Calculated properties

r2SCAN+U gives NiCr2O4 (Imma) a shear modulus of 65 GPa and a Young's modulus of 175 GPa. r²SCAN predicts that BaOs2O6 (Fm-3m) has a shear modulus of 113 GPa and a Young's modulus of 289 GPa. r²SCAN predicts that MnInGaAlO6 (P3m1) has a shear modulus of 77 GPa and a Young's modulus of 205 GPa. r2SCAN+U gives CuFeF6 (R32) a shear modulus of 42 GPa and a Young's modulus of 90 GPa.